First-principles data

Compound  Symmetry  System  Method  Cell volume per atom [Å³/atom]
SrAlSi2  P-3m1  -  SG4  22
ordered Si0.5Ge0.3Sn0.2  R3m  at a pressure of 1 GPa  PET-OMat-S (machine-learned potential)  24
WVPd4  P4/mmm  -  PET-OMAD-S (machine-learned potential)  14
Y3ScIr4  P4/mmm  -  HSE  19